Computed values

r²SCAN run on SrMg9Ir2 [I41/amd] finished: mean Bader atomic volume of strontium = 22.9 Å³, mean Bader atomic volume of magnesium = 11.8 Å³, mean Bader atomic volume of iridium = 64.4 Å³